Computed values

ωB97M-V//ωB97X-D3(BJ) run on gas-phase dissociation Al(CF3)2⁺ (rearranged) → Al(CF3) + CF3⁺ (remark: not checked against measurements) finished: E_diss at 0 K = 5.46 eV
r²SCAN+rVV10 run on NiAl(110) with a terrace F coverage of 4.3 nm⁻², etch step *AlF2 + *F → AlF3(g) (the Al is an adatom, and takes F from the terrace), A = 0.92 nm² per surface cell (remark: the saddle may be that of another motion) finished: zero-point vibrational energy correction to the activation barrier = -0.01 eV
HSE06 ΔSCF on r²SCAN geometries run on amorphous mixed oxide of indium, gallium and zinc in the atomic proportions 1:4:1, Ga atom (neighbours O at 1.83, 1.88 and 1.95 Å; H at 1.57 and 1.98 Å; nearest metal Zn at 3.02 Å; 1.57 Å from the defect) at an O vacancy holding two H (charge 0; as two H on metals; the missing O was bonded to 3 Ga; nearest metals Ga at 1.8 Å, Ga at 2.0 Å, Ga at 2.4 Å, Ga at 2.8 Å and Zn at 3.2 Å) (remark: not checked against measurements; a learned potential made the glass) finished: Ga 2p core-level binding energy shift relative to the Ga average in the defect-free film = -0.12 eV
RPBE ΔSCF on r²SCAN+rVV10 geometries run on bare Ir(111), surface Ir atom (bonded to 9 Ir, and to Cl and Ta of the adsorbate; 0.1 Å above the adsorbate-free surface's top heavy atom; one of 2 alike) beside the adsorbed product of the step TaCl5 → TaCl4* + Cl*, coverage 0.98 per nm² (remark: its lab check passed, but had no case like this; the product may have lower forms) finished: Ir 4f7/2 binding energy (referenced to the Fermi level, calibrated to one measured line) = 60.50 eV, iridium 4f7/2 core-electron binding energy shift (ΔCEBE) from the same level in the substrate = -0.31 eV
B2GP-PLYP-D3(BJ)//ωB97X-D3(BJ) run on gas-phase electron-impact dissociative ionization SnH2F2 + e⁻ → H⁺ + SnHF2 + 2e⁻ (remark: not checked against measurements) finished: 0 K thermochemical threshold energy = 16.59 eV
DFT-r2SCAN run on Al-doped Σ11 (113)[1-10] symmetric tilt grain boundary in fcc Cu, 0.85 nm² per solute atom (remark: only its sign was checked against measurements) finished: Rice-Wang ΔW_sep per solute, no solute migration to a better surface site after cleavage (< 0 embrittling) = 0.02 eV, ΔW_sep (solute at its as-cleaved surface site) = 0.00 J m⁻²
DFT-HSE06 run on beta-Si3N4 (P63/m), vanadium incorporated on the Si sublattice finished: nearest-neighbour distance d_NN of V (neighbour: N), charge -2 = 1.98 Å, off-centre displacement of the V atom at charge -2 = 0.17 Å
RPBE ΔSCF on r²SCAN+rVV10 geometries run on distorted form of the adsorbate-free c-TaN(100) surface, surface Ta atom (bonded to 5 N, and to O of the adsorbate; 0.6 Å below the adsorbate-free surface's top heavy atom; one of 2 alike) beside reacted EtCOOH (split into C3H5O2 (on Ta) and H (on Ta)), adsorbate coverage of 0.65 per nm² (remark: its lab check passed, but had no case like this; the thin slab distorts; the surface is metastable, as it has a lower form; the slab is probably too thin, so it may be 0.4 eV off; its calibration, in a metal, may not carry over; other products may be lower) finished: Ta 4f7/2 binding energy (referenced to the Fermi level, calibrated to one measured line) = 23.79 eV
transition-state theory on r²SCAN+rVV10 run on amorphous Al2O3 with 7.2 F per nm², reaction SiMe3(NMe2) → SiMe3* + NMe2* (SiMe3(NMe2) = (dimethylamino)trimethylsilane), 1.11 nm² cell, gas at 10 Pa (remark: this method missed its lab check on sticking probabilities; one patch of a glass that a learned potential made; the slab has a lower form; with estimated vibrations) finished: log₁₀ of the Arrhenius prefactor for the surface reaction starting from the adsorbed state, in s⁻¹, at 250 °C = 13.3, base-10 logarithm of the unimolecular rate constant from the adsorbed state in s⁻¹ at 250 °C = -6.3
r²SCAN+rVV10 run on GaN (wurtzite), Gd content 8.33% of cation sites, (0001) thin film under -3% biaxial strain, one quasirandom Ga44Gd4N48 supercell, monodomain state (remark: not checked against measurements) finished: e33 = 0.52 C/m2, e31 = -0.70 C/m2, e15 = -0.51 C/m2, e31,eff of a substrate-clamped thin film = -0.86 C/m2
DFT-HSE06 run on wurtzite AlN, P incorporated on the Al sublattice (P_Al), charge -1, spin 1/2, about Cs symmetry, nucleus: Al with 4 N at 1.87 to 1.94 Å, 3.09 Å from the atom with the most spin, mean of 2 alike (remark: this charge is never the stable one; the isotropic part lacks core polarization) finished: smallest-magnitude principal component of A(²⁷Al) = 5.69 MHz, aluminum-27 A-tensor principal value ranked second by magnitude = 6.13 MHz, ²⁷Al principal hyperfine constant A_ii (largest in magnitude) = 7.98 MHz
r²SCAN+rVV10 run on acetylacetone (enol) adsorbed on amorphous HfO2 with 6.7 OH per nm², coverage 0.84 per nm², intact (remark: not checked against measurements; one small patch, and a learned potential made the glass) finished: E_slab+ads − E_slab − E_ads,free = -1.41 eV
B2GP-PLYP-D3(BJ)//ωB97X-D3(BJ) run on gas-phase electron-impact dissociative ionization SiCl2(OH) + e⁻ → OH⁺ + SiCl2 + 2e⁻ (remark: not checked against measurements) finished: 0 K thermochemical threshold energy = 16.51 eV
DFT-r2SCAN run on O-site N dopant in amorphous InGaZnO (In/Ga/Zn = 2/1/1), original O-site coordination: 1 Zn + 3 In at 1.98, 2.07, 2.15 and 2.28 Å, respectively (remark: a learned potential made the glass; not checked against measurements, and a related check on crystals missed; a single hole may be bound too weakly; one site in one model) finished: (+1/0) donor level below the conduction band = 0.16 eV, (0/-1) acceptor level below the conduction band = 0.65 eV, (+1/0) donor level above the valence band = 1.02 eV, (0/-1) acceptor level above the valence band = 0.53 eV
DFT-HSE06 run on C-type Y2O3, Pt interstitial (Pt_i) (remark: a lower state may be missing; spin-orbit coupling matters here, and is left out; less sure for a partly filled d or f shell; a charge may not be stable; the host's gap may be too narrow; this method missed its lab check) finished: (+4/+3) transition level above the valence band = 1.49 eV, (+4/+3) transition level below the conduction band = 4.16 eV, (+3/+2) triple donor level above the valence band = 1.50 eV, (+3/+2) triple donor level below the conduction band = 4.16 eV
r²SCAN+rVV10 run on anatase TiO2 co-doped with 1 Sc substituting for Ti and 1 interstitial H per 8 formula units, lowest-energy configuration in the search, zero-stress geometry, symmetry Cm (remark: not checked against measurements) finished: smallest unit cell dimension = 3.796 Å, intermediate unit-cell length = 3.806 Å, lattice constant along the longest crystallographic axis = 9.665 Å, volume per f.u. = 34.91 Å3, max. displacement from ideal site = 0.51 Å